Computed values

In-Ga-Zn oxide (amorphous, 1:4:1 metal atomic ratio), O atom (neighbours Ga at 1.83 Å (which has 4 O), Ga at 1.86 Å (3 O), In at 2.21 Å (6 O); 2.3 Å from the defect) at an O vacancy (charge 0; the missing O was bonded to 3 Ga; nearest metals Ga at 1.6 Å, Ga at 1.7 Å, Ga at 2.4 Å, Ga at 2.8 Å and Ga at 3.2 Å), broadened by 1 eV, energy scale aligned to the experimental peak of ZnO / r²SCAN with a full core hole (remark: not checked against measurements; a learned potential made the glass) / peak cross-section of the O K-edge absorption (1st of 4 peaks) 0.98 Mb / peak cross-section of the O K-edge absorption (2nd of 4 peaks) 1.03 Mb / peak cross-section of the O K-edge absorption (3rd of 4 peaks) 0.61 Mb / peak cross-section of the O K-edge absorption (4th of 4 peaks) 0.44 Mb
In-Ga-Zn oxide (amorphous, 2:1:2 metal atomic ratio), O atom (neighbours Ga at 1.93 Å (which has 3 O), In at 2.06 Å (5 O), In at 2.08 Å (4 O); 2.99 Å from the defect) at an O vacancy (charge 0; the missing O was bonded to 1 In, 1 Ga and 1 Zn; nearest metals Ga at 1.7 Å, Zn at 1.8 Å, Zn at 2.6 Å, In at 2.9 Å and Ga at 3.7 Å), broadened by 1 eV, energy scale aligned to the experimental peak of ZnO / r²SCAN with half a core hole (remark: not checked against measurements; a learned potential made the glass) / peak cross-section of the O K-edge absorption (1st of 2 peaks) 1.07 Mb / peak cross-section of the O K-edge absorption (2nd of 2 peaks) 0.85 Mb
low-density amorphous InGaZnO$_4$ (5.53 g/cm³), O atom (neighbours Ga at 1.90 Å (which has 4 O), Zn at 1.96 Å (5 O), In at 2.07 Å (4 O); 2.66 Å from the defect) at an O vacancy (charge 0; the missing O was bonded to 4 In; nearest metals In at 2.0 Å, In at 2.1 Å, In at 2.5 Å, In at 2.5 Å and Ga at 3.5 Å), broadened by 1 eV, energy scale aligned to the experimental peak of ZnO / r²SCAN with half a core hole (remark: not checked against measurements; a learned potential made the glass) / peak cross-section of the O K-edge absorption (1st of 3 peaks) 1.16 Mb / peak cross-section of the O K-edge absorption (2nd of 3 peaks) 1.10 Mb / peak cross-section of the O K-edge absorption (3rd of 3 peaks) 0.43 Mb
amorphous Ga2O3, O atom (neighbours Ga at 1.82 Å (which has 4 O), Ga at 1.90 Å (6 O), Ga at 1.96 Å (6 O)), defect-free, quenched sample 8, 1 eV broadening, energy scale calibrated to ZnO's measured peak / r²SCAN with a full core hole (remark: not checked against measurements; a learned potential made the glass) / peak cross-section of the O K-edge absorption (1st of 2 peaks) 1.03 Mb / peak cross-section of the O K-edge absorption (2nd of 2 peaks) 1.02 Mb
amorphous In-Ga-Zn oxide (In:Ga:Zn = 3:1:2), O atom (of a hydroxyl; neighbours Zn at 1.88 Å (which has 4 O), Zn at 1.97 Å (5 O); H at 0.972 Å; 0.97 Å from the defect) at interstitial H (charge +1; as a hydroxyl; nearest metals Zn at 2.3 Å, Zn at 2.5 Å, Zn at 2.8 Å, Ga at 3.1 Å and Zn at 3.1 Å), 1 eV broadening, energy scale calibrated to ZnO's measured peak / r²SCAN with a full core hole (remark: not checked against measurements; a learned potential made the glass) / peak cross-section of the O K-edge absorption (1st of 2 peaks) 1.62 Mb / peak cross-section of the O K-edge absorption (2nd of 2 peaks) 0.45 Mb
amorphous InZnO_x (In/Zn = 1/3), O atom (neighbours Zn at 1.95 Å (which has 4 O), Zn at 1.96 Å (4 O), In at 2.10 Å (5 O), Zn at 2.14 Å (4 O)), pristine, quenched model 6, 1 eV broadening, energies calibrated against the measured ZnO peak / LAK with a full core hole on r²SCAN geometries (remark: not checked against measurements; a learned potential made the glass) / peak cross-section of the O K-edge absorption (1st of 3 peaks) 0.85 Mb / peak cross-section of the O K-edge absorption (2nd of 3 peaks) 0.87 Mb / peak cross-section of the O K-edge absorption (3rd of 3 peaks) 0.62 Mb
amorphous In-Ga oxide (In:Ga = 3:1), O atom (neighbours In at 2.08 Å (which has 5 O), In at 2.11 Å (6 O), In at 2.12 Å (6 O)), defect-free, quenched sample 5, 1 eV broadening, energy scale calibrated to ZnO's measured peak / r²SCAN with half a core hole (remark: not checked against measurements; a learned potential made the glass) / peak cross-section of the O K-edge absorption (1st of 3 peaks) 1.22 Mb / peak cross-section of the O K-edge absorption (2nd of 3 peaks) 0.72 Mb / peak cross-section of the O K-edge absorption (3rd of 3 peaks) 0.99 Mb
amorphous In-Zn oxide (In:Zn = 5:1), O atom (neighbours Zn at 2.03 Å (which has 5 O), In at 2.20 Å (5 O), In at 2.23 Å (5 O), In at 2.32 Å (6 O)), defect-free, quenched sample 4, 1 eV broadening, energy scale calibrated to ZnO's measured peak / r²SCAN with half a core hole (remark: not checked against measurements; a learned potential made the glass) / peak cross-section of the O K-edge absorption (1st of 4 peaks) 0.95 Mb / peak cross-section of the O K-edge absorption (2nd of 4 peaks) 0.79 Mb / peak cross-section of the O K-edge absorption (3rd of 4 peaks) 0.95 Mb / peak cross-section of the O K-edge absorption (4th of 4 peaks) 0.53 Mb
In-Ga-Zn oxide (amorphous, 3:1:1 metal atomic ratio), O atom (neighbours Ga at 1.82 Å (which has 4 O), Ga at 1.89 Å (5 O), In at 2.25 Å (6 O)), pristine, quenched model 7, 1 eV broadening, energies calibrated against the measured ZnO peak / LAK with a full core hole on r²SCAN geometries (remark: not checked against measurements; a learned potential made the glass) / peak cross-section of the O K-edge absorption (1st of 3 peaks) 1.09 Mb / peak cross-section of the O K-edge absorption (2nd of 3 peaks) 0.75 Mb / peak cross-section of the O K-edge absorption (3rd of 3 peaks) 0.74 Mb
In-Ga-Zn oxide (amorphous, 3:2:1 metal atomic ratio), O atom (of a hydroxyl; neighbours Ga at 1.93 Å (which has 5 O), In at 2.23 Å (6 O); H at 0.987 Å; 0.99 Å from the defect) at interstitial H (charge +1; as a hydroxyl; nearest metals Ga at 2.4 Å, In at 2.6 Å, Ga at 2.7 Å, Ga at 3.1 Å and Ga at 3.2 Å), broadened by 1 eV, energy scale aligned to the experimental peak of ZnO / r²SCAN with half a core hole (remark: not checked against measurements; a learned potential made the glass; includes a lasting rearrangement of the glass) / peak cross-section of the O K-edge absorption (1st of 2 peaks) 0.91 Mb / peak cross-section of the O K-edge absorption (2nd of 2 peaks) 1.45 Mb
amorphous In-Ga oxide (In:Ga = 1:5), O atom (neighbours Ga at 1.88 Å (which has 4 O), Ga at 2.08 Å (6 O), In at 2.25 Å (6 O), In at 2.40 Å (6 O)), defect-free, quenched sample 2, 1 eV broadening, energy scale calibrated to ZnO's measured peak / r²SCAN with a full core hole (remark: not checked against measurements; a learned potential made the glass) / peak cross-section of the O K-edge absorption (1st of 4 peaks) 1.33 Mb / peak cross-section of the O K-edge absorption (2nd of 4 peaks) 0.64 Mb / peak cross-section of the O K-edge absorption (3rd of 4 peaks) 0.68 Mb / peak cross-section of the O K-edge absorption (4th of 4 peaks) 0.66 Mb
amorphous In-Zn oxide (In:Zn = 1:2), O atom (neighbours Zn at 1.93 Å (which has 4 O), Zn at 1.98 Å (4 O), In at 2.02 Å (5 O), Zn at 2.18 Å (5 O)), defect-free, quenched sample 5, 1 eV broadening, energy scale calibrated to ZnO's measured peak / r²SCAN with half a core hole (remark: not checked against measurements; a learned potential made the glass) / peak cross-section of the O K-edge absorption (1st of 4 peaks) 0.91 Mb / peak cross-section of the O K-edge absorption (2nd of 4 peaks) 0.93 Mb / peak cross-section of the O K-edge absorption (3rd of 4 peaks) 0.84 Mb / peak cross-section of the O K-edge absorption (4th of 4 peaks) 0.45 Mb
In-Ga-Zn oxide (amorphous, 2:3:1 metal atomic ratio), mean spectrum of 8 random O atoms, pristine, quenched model 2, 1 eV broadening, energies calibrated against the measured ZnO peak / r²SCAN with a full core hole (remark: not checked against measurements; a learned potential made the glass) / peak cross-section of the O K-edge absorption (1st of 2 peaks) 1.01 Mb / peak cross-section of the O K-edge absorption (2nd of 2 peaks) 0.83 Mb
amorphous GaZnO_x (Ga/Zn = 1/5), O atom (neighbours Ga at 1.83 Å (which has 4 O), Zn at 1.95 Å (4 O), Zn at 2.04 Å (4 O), Zn at 2.10 Å (5 O)), pristine, quenched model 2, 1 eV broadening, energies calibrated against the measured ZnO peak / r²SCAN with a full core hole (remark: not checked against measurements; a learned potential made the glass) / peak cross-section of the O K-edge absorption (1st of 4 peaks) 1.10 Mb / peak cross-section of the O K-edge absorption (2nd of 4 peaks) 1.01 Mb / peak cross-section of the O K-edge absorption (3rd of 4 peaks) 0.59 Mb / peak cross-section of the O K-edge absorption (4th of 4 peaks) 0.44 Mb
amorphous InGaO_x (In/Ga = 1/2), O atom (neighbours Ga at 1.87 Å (which has 4 O), Ga at 1.95 Å (6 O), In at 2.14 Å (5 O)), pristine, quenched model 7, 1 eV broadening, energies calibrated against the measured ZnO peak / r²SCAN with a full core hole (remark: not checked against measurements; a learned potential made the glass) / peak cross-section of the O K-edge absorption (1st of 3 peaks) 1.21 Mb / peak cross-section of the O K-edge absorption (2nd of 3 peaks) 0.76 Mb / peak cross-section of the O K-edge absorption (3rd of 3 peaks) 0.48 Mb
amorphous GaZnO_x (Ga/Zn = 1/1), O atom (of a hydroxyl; neighbours Ga at 1.88 Å (which has 4 O), Ga at 1.90 Å (4 O); H at 1.003 Å; 1.0 Å from the defect) at interstitial H (charge +1; as a hydroxyl; nearest metals Ga at 2.4 Å, Ga at 2.5 Å, Zn at 2.8 Å, Zn at 2.8 Å and Ga at 3.0 Å), broadened by 1 eV, energy scale aligned to the experimental peak of ZnO / r²SCAN with half a core hole (remark: not checked against measurements; a learned potential made the glass) / peak cross-section of the O K-edge absorption (1st of 2 peaks) 1.25 Mb / peak cross-section of the O K-edge absorption (2nd of 2 peaks) 1.32 Mb
amorphous InGaO_x (In/Ga = 2/1), O atom (neighbours Ga at 1.98 Å (which has 5 O), In at 2.08 Å (5 O), In at 2.16 Å (6 O)), pristine, quenched model 4, 1 eV broadening, energies calibrated against the measured ZnO peak / LAK with a full core hole on r²SCAN geometries (remark: not checked against measurements; a learned potential made the glass) / peak cross-section of the O K-edge absorption (1st of 2 peaks) 0.99 Mb / peak cross-section of the O K-edge absorption (2nd of 2 peaks) 0.86 Mb
amorphous In-Ga-Zn oxide (In:Ga:Zn = 1:2:1), O atom (neighbours Ga at 1.85 Å (which has 4 O), Zn at 1.96 Å (4 O), In at 2.21 Å (6 O)), defect-free, quenched sample 7, 1 eV broadening, energy scale calibrated to ZnO's measured peak / r²SCAN with a full core hole (remark: not checked against measurements; a learned potential made the glass) / peak cross-section of the O K-edge absorption (1st of 2 peaks) 1.28 Mb / peak cross-section of the O K-edge absorption (2nd of 2 peaks) 0.92 Mb
amorphous GaZnO_x (Ga/Zn = 1/2), O atom (neighbours Zn at 1.95 Å (which has 3 O), Zn at 1.96 Å (4 O), Zn at 1.98 Å (5 O), Zn at 1.99 Å (4 O); 2.65 Å from the defect) at an O vacancy (charge 0; the missing O was bonded to 1 Ga and 3 Zn; nearest metals Zn at 1.4 Å, Ga at 1.7 Å, Zn at 1.9 Å, Zn at 2.4 Å and Zn at 3.4 Å), broadened by 1 eV, energy scale aligned to the experimental peak of ZnO / r²SCAN with half a core hole (remark: not checked against measurements; a learned potential made the glass) / peak cross-section of the O K-edge absorption (1st of 3 peaks) 0.76 Mb / peak cross-section of the O K-edge absorption (2nd of 3 peaks) 1.22 Mb / peak cross-section of the O K-edge absorption (3rd of 3 peaks) 0.60 Mb
In-Ga-Zn oxide (amorphous, 1:3:6 metal atomic ratio), O atom (neighbours Zn at 1.94 Å (which has 4 O), Zn at 1.96 Å (4 O), Zn at 1.97 Å (4 O), In at 2.36 Å (6 O)), pristine, quenched model 8, 1 eV broadening, energies calibrated against the measured ZnO peak / r²SCAN with half a core hole (remark: not checked against measurements; a learned potential made the glass) / peak cross-section of the O K-edge absorption (1st of 3 peaks) 1.28 Mb / peak cross-section of the O K-edge absorption (2nd of 3 peaks) 0.88 Mb / peak cross-section of the O K-edge absorption (3rd of 3 peaks) 0.65 Mb
In-Ga-Zn oxide (amorphous, 1:3:2 metal atomic ratio), O atom (of a hydroxyl; neighbours Ga at 2.01 Å (which has 5 O), Zn at 2.14 Å (4 O), In at 2.33 Å (6 O); H at 0.985 Å; 0.98 Å from the defect) at interstitial H (charge +1; as a hydroxyl; nearest metals Ga at 2.5 Å, Zn at 2.7 Å, In at 2.8 Å, Ga at 3.4 Å and Ga at 3.4 Å), broadened by 1 eV, energy scale aligned to the experimental peak of ZnO / r²SCAN with a full core hole (remark: not checked against measurements; a learned potential made the glass) / peak cross-section of the O K-edge absorption (1st of 3 peaks) 1.38 Mb / peak cross-section of the O K-edge absorption (2nd of 3 peaks) 1.44 Mb / peak cross-section of the O K-edge absorption (3rd of 3 peaks) 0.43 Mb
amorphous InZnO_x (In/Zn = 1/5), O atom (neighbours Zn at 1.97 Å (which has 4 O), Zn at 1.98 Å (5 O), Zn at 2.07 Å (4 O), In at 2.16 Å (5 O); 2.86 Å from the defect) at an O vacancy (charge +2; the missing O was bonded to 2 In and 2 Zn; nearest metals In at 1.8 Å, Zn at 2.2 Å, Zn at 2.5 Å, In at 2.9 Å and Zn at 3.2 Å), broadened by 1 eV, energy scale aligned to the experimental peak of ZnO / r²SCAN with half a core hole (remark: not checked against measurements; a learned potential made the glass) / peak cross-section of the O K-edge absorption (1st of 5 peaks) 0.39 Mb / peak cross-section of the O K-edge absorption (2nd of 5 peaks) 0.83 Mb / peak cross-section of the O K-edge absorption (3rd of 5 peaks) 0.93 Mb / peak cross-section of the O K-edge absorption (4th of 5 peaks) 0.70 Mb / peak cross-section of the O K-edge absorption (5th of 5 peaks) 0.59 Mb
amorphous Ga-Zn oxide (Ga:Zn = 2:1), O atom (of a hydroxyl; neighbours Ga at 1.85 Å (which has 4 O), Ga at 2.09 Å (5 O); H at 0.987 Å; 0.99 Å from the defect) at interstitial H (charge +1; as a hydroxyl; nearest metals Ga at 2.3 Å, Ga at 2.4 Å, Ga at 2.6 Å, Zn at 2.6 Å and Zn at 3.0 Å), 1 eV broadening, energy scale calibrated to ZnO's measured peak / LAK with a full core hole on r²SCAN geometries (remark: not checked against measurements; a learned potential made the glass) / peak cross-section of the O K-edge absorption (1st of 3 peaks) 0.68 Mb / peak cross-section of the O K-edge absorption (2nd of 3 peaks) 1.02 Mb / peak cross-section of the O K-edge absorption (3rd of 3 peaks) 1.20 Mb
In-Ga-Zn oxide (amorphous, 2:1:1 metal atomic ratio), O atom (neighbours Ga at 1.98 Å (which has 5 O), In at 2.11 Å (5 O), In at 2.20 Å (6 O), In at 2.32 Å (6 O)), pristine, quenched model 8, 1 eV broadening, energies calibrated against the measured ZnO peak / r²SCAN with a full core hole (remark: not checked against measurements; a learned potential made the glass) / peak cross-section of the O K-edge absorption (1st of 2 peaks) 1.13 Mb / peak cross-section of the O K-edge absorption (2nd of 2 peaks) 0.85 Mb
amorphous Ga-Zn oxide (Ga:Zn = 5:1), O atom (neighbours Ga at 1.81 Å (which has 4 O), Ga at 1.96 Å (5 O), Ga at 2.00 Å (5 O)), defect-free, quenched sample 6, 1 eV broadening, energy scale calibrated to ZnO's measured peak / r²SCAN with a full core hole (remark: not checked against measurements; a learned potential made the glass) / peak cross-section of the O K-edge absorption (1st of 3 peaks) 1.32 Mb / peak cross-section of the O K-edge absorption (2nd of 3 peaks) 0.75 Mb / peak cross-section of the O K-edge absorption (3rd of 3 peaks) 0.47 Mb
amorphous InGaO_x (In/Ga = 1/1), O atom (neighbours Ga at 1.92 Å (which has 6 O), In at 2.03 Å (4 O), In at 2.20 Å (6 O); 3.03 Å from the defect) at an O vacancy (charge 0; the missing O was bonded to 1 In and 2 Ga; nearest metals In at 1.3 Å, Ga at 1.6 Å, In at 3.5 Å, Ga at 3.5 Å and Ga at 3.5 Å), broadened by 1 eV, energy scale aligned to the experimental peak of ZnO / r²SCAN with half a core hole (remark: not checked against measurements; a learned potential made the glass; includes a lasting rearrangement of the glass) / peak cross-section of the O K-edge absorption (1st of 2 peaks) 0.93 Mb / peak cross-section of the O K-edge absorption (2nd of 2 peaks) 1.02 Mb
In-Ga-Zn oxide (amorphous, 1:1:4 metal atomic ratio), O atom (neighbours Zn at 1.92 Å (which has 4 O), In at 2.10 Å (4 O), In at 2.14 Å (5 O), Zn at 2.27 Å (5 O)), pristine, quenched model 5, 1 eV broadening, energies calibrated against the measured ZnO peak / LAK with a full core hole on r²SCAN geometries (remark: not checked against measurements; a learned potential made the glass) / peak cross-section of the O K-edge absorption (1st of 4 peaks) 1.07 Mb / peak cross-section of the O K-edge absorption (2nd of 4 peaks) 0.97 Mb / peak cross-section of the O K-edge absorption (3rd of 4 peaks) 0.44 Mb / peak cross-section of the O K-edge absorption (4th of 4 peaks) 0.51 Mb
In-Ga-Zn oxide (amorphous, 10:1:1 metal atomic ratio), O atom (neighbours In at 2.11 Å (which has 4 O), In at 2.16 Å (5 O), In at 2.30 Å (5 O), In at 2.42 Å (6 O)), pristine, quenched model 6, 1 eV broadening, energies calibrated against the measured ZnO peak / r²SCAN with a full core hole (remark: not checked against measurements; a learned potential made the glass) / peak cross-section of the O K-edge absorption (1st of 2 peaks) 1.02 Mb / peak cross-section of the O K-edge absorption (2nd of 2 peaks) 0.81 Mb
amorphous In-Zn oxide (In:Zn = 1:1), O atom (neighbours Zn at 1.96 Å (which has 4 O), In at 2.09 Å (4 O), In at 2.14 Å (6 O), Zn at 2.22 Å (5 O)), defect-free, quenched sample 5, 1 eV broadening, energy scale calibrated to ZnO's measured peak / r²SCAN with a full core hole (remark: not checked against measurements; a learned potential made the glass) / peak cross-section of the O K-edge absorption (1st of 3 peaks) 0.93 Mb / peak cross-section of the O K-edge absorption (2nd of 3 peaks) 0.93 Mb / peak cross-section of the O K-edge absorption (3rd of 3 peaks) 0.34 Mb
In-Ga-Zn oxide (amorphous, 4:2:3 metal atomic ratio), O atom (neighbours Ga at 1.86 Å (which has 4 O), Ga at 1.88 Å (5 O), Zn at 2.04 Å (5 O), Ga at 2.31 Å (5 O)), pristine, quenched model 6, 1 eV broadening, energies calibrated against the measured ZnO peak / r²SCAN with a full core hole (remark: not checked against measurements; a learned potential made the glass) / peak cross-section of the O K-edge absorption (1st of 2 peaks) 1.30 Mb / peak cross-section of the O K-edge absorption (2nd of 2 peaks) 0.83 Mb